Simulation summary

Formula, Space group, Case, Functional, Density of states within about 0.2 eV of the Fermi level [states/eV per atom], Energy relative to the unstrained cell [meV/atom], "Mean in-plane stress, positive in tension [GPa]"
Nb4AsP3, C2, "+2.4% biaxial strain in the (001) plane, other dimensions held", r²SCAN, 0.133, 24.71, 9.807